First-principles data

crystal, space group, case, functional, remark, result
Ta3IrRh2, "P4/mmm, No. 123", -, DFT-r2SCAN, -, density of states within about 0.4 eV of the Fermi level 0.731 states/eV per atom
MoPt3, "P4/mmm, No. 123", "rhenium-for-molybdenum substitution, substitution level 1/9", DFT-HSE06, -, density of states within about 0.4 eV of the Fermi level 0.580 states/eV per atom
Ti2MnTe6, -, two-dimensional structure, DFT-PBEsol, -, density of states within about 0.4 eV of the Fermi level 0.533 states/eV per atom; spin polarisation near the Fermi level -17.15 %; largest spin moment on one atom 2.714 μB
Hf6GaBi2, P-62m, "neutral Hf vacancy (11-fold site), 27-atom cell", DFT-HSE06, -, density of states within about 0.4 eV of the Fermi level 0.385 states/eV per atom
Ti2Ni2Al, "P4/mbm, No. 127", "cobalt-for-nickel substitution, substitution level 1/12", DFT-HSE06, -, density of states within about 0.4 eV of the Fermi level 0.439 states/eV per atom
La2Pd4AgSi3, "P-4m2, No. 115", "antimony-for-silicon substitution (4-fold site), substitution level 1/12", DFT-r2SCAN, -, density of states within about 0.4 eV of the Fermi level 0.516 states/eV per atom
TaGe2, P3212, "Sb substituting for Ge, 1 in 18", DFT-PBEsol, -, density of states within about 0.4 eV of the Fermi level 0.327 states/eV per atom
TaSn2S3TeSe2, "Cm, No. 8", -, MS2, "doubtful: the average over energy may be far from the value at the Fermi level itself, and can even change the other way", density of states within about 0.4 eV of the Fermi level 0.369 states/eV per atom
MnCoNi6, "C2/m, No. 12", "neutral hydrogen interstitial defect, supercell size: 32 atoms", DFT-HSE06, -, density of states within about 0.4 eV of the Fermi level 0.258 states/eV per atom; spin polarisation near the Fermi level -20.01 %; largest spin moment on one atom 3.902 μB
BaRh2Sb, "R-3m, No. 166", -, BEEF-vdW, -, density of states within about 0.4 eV of the Fermi level 0.514 states/eV per atom
Ca4ZnAl, P4/mmm, "neutral Al-on-Zn antisite, 24-atom cell", DFT-PBEsol, -, density of states within about 0.4 eV of the Fermi level 0.718 states/eV per atom
CaAg2GaS4, "I-42m, No. 121", "phosphorus-for-sulfur substitution, substitution level 1/16", r²SCAN+D3(BJ), -, density of states within about 0.4 eV of the Fermi level 0.251 states/eV per atom